First-principles data

lanthanum ytterbium nitride LaYb2N3 (space group P63/mmc) by r²SCAN → mean atomic volume 14.9 A^3/atom